Calculated properties

Formula  Case  Theory  Remark  Hf 4f7/2 chemical shift referenced to the substrate's own Hf 4f7/2 line [eV]
HfO2(001) (monoclinic, hydroxylated, bridging OH at 7.6 nm⁻²)  surface Hf atom (bonded to 6 O, and to O of the adsorbate; 1.1 Å below the adsorbate-free surface's top heavy atom) beside intact adsorbed HCOOH, adsorption density 0.95 nm⁻²  HSE06 ΔSCF on r2SCAN+rVV10 geometries  its lab check passed, but had no case like this; at best metastable, as a reacted form is lower; less sure for a transition metal in a compound  0.11